DFT results

Q: What does DD-r²SCANH give for a neutral tellurium antisite on the selenium site (Te_Se) in orthorhombic PbCd3SeTe3 (Pmm2, no. 25) (32-atom cell)?
A: The calculated largest energy gap near the Fermi level is 1.990 eV and the calculated E_gap (HOMO-LUMO) is 1.990 eV.

Task: estimate the HSE06 result for a neutral Zr-on-Bi antisite (site 2 of 2) in CaBi2ZrO6 (R3) (30-atom cell, from the pure elements).
Answer: formation energy E_f -5.12 eV

Task: estimate the TM result for neutral boron in an interstitial position (B_i) in rhombohedral TaW7 (R-3m, no. 166) (32-atom cell).
Answer: density of states within about 0.4 eV of the Fermi energy 0.413 states/eV per atom

Q: What does HSE06 give for trigonal AlGeP (P3m1, no. 156)?
A: The calculated minimum vertical band gap is 1.860 eV and the hole effective mass (harmonic mean over directions) is 0.196 m0.